r2SCAN on r2SCAN+rVV10 geometries run on bare Cu(111) surface, I atom (bonded to 3 Cu of the surface; one of 3 alike) of reacted GaI3 (split into GaI (on Cu) and 2 × I (on Cu)), θ = 1.14 nm⁻² (remark: other products may be lower) finished: ground-state partial charge on I from Bader analysis = -0.32 e, Bader charge of I with the core hole (hole charge included) = 0.05 e, ΔN_Bader of the adsorbate (core-hole state minus ground state, overestimates charge transfer) = 0.73, spread of the I 3d5/2 initial-state shifts across like atoms (highest minus lowest) = 0.21 eV
r2SCAN on r2SCAN+rVV10 geometries run on clean TiN(100) slab, I atom (in I3Si; bonded to Si) of reacted SiI4 (split into I3Si (on Ti) and I (on Ti)), θ = 0.86 nm⁻² (remark: other products may be lower) finished: ground-state partial charge on I from Bader analysis = -0.51 e
r2SCAN on r2SCAN+rVV10 geometries run on bare (-111) surface of monoclinic HfO₂, I atom (in I3Ti; bonded to Ti, and to Hf of the surface) of reacted TiI4 (split into I3Ti (on Hf and O) and I (on Hf)), θ = 0.76 nm⁻² (remark: other products may be lower) finished: ground-state partial charge on I from Bader analysis = -0.52 e, Bader charge of I with the core hole (hole charge included) = 0.08 e, ΔN_Bader of the adsorbate (core-hole state minus ground state, overestimates charge transfer) = 0.23
r2SCAN on r2SCAN+rVV10 geometries run on bare (010) β-Ga₂O₃, I atom (bonded to Ga of the surface) of reacted SiH2I2 (split into SiH2 (on O) and 2 × I (on Ga)), θ = 0.73 nm⁻² (remark: the surface is metastable, as it has a lower form; other products may be lower) finished: ground-state partial charge on I from Bader analysis = -0.43 e, Bader charge of I with the core hole (hole charge included) = 0.20 e, ΔN_Bader of the adsorbate (core-hole state minus ground state, overestimates charge transfer) = 0.36